yttrium nickel germanide (Y3Ni4Ge4) (Immm, #71) was studied in PBEsol (remark: without LO-TO splitting), where its highest optical phonon frequency at Γ equals 245 cm-1.
Within MACE-MPA-0 (machine-learned potential), WMn4 intermetallic (I4/m, #87) (remark: doubtful: it relaxed to a cell whose proportions differ from the given one's by over 8%; without LO-TO splitting) is found to have a highest optical phonon frequency at Γ of 201 cm-1.
TaNiAgAl intermetallic (F-43m, #216) was studied in EAM (force field) (remark: without LO-TO splitting), where its highest optical phonon frequency at Γ equals 244 cm-1.
CsAs4N3O6 (P6/mmm) was studied in rev-vdW-DF2 (remark: without LO-TO splitting), where its highest optical phonon frequency at Γ equals 2113 cm-1.
Ir4As4TeS3 (R3, #146) was studied in PBEsol (remark: without LO-TO splitting), where its highest optical phonon frequency at Γ equals 357 cm-1.
Within PET-OMat-S+D3(BJ) (machine-learned potential), As2TeSeBr2 (Pm, #6) (remark: without LO-TO splitting) is found to have a highest optical phonon frequency at Γ of 239 cm-1.
Within MACE-MPA-0 (machine-learned potential), La2PAs (P4/mmm) (remark: without LO-TO splitting) is found to have a highest optical phonon frequency at Γ of 178 cm-1.
Mn4Pd8MgZnBi2 (C2/m) was studied in PBEsol (remark: without LO-TO splitting), where its highest optical phonon frequency at Γ equals 302 cm-1.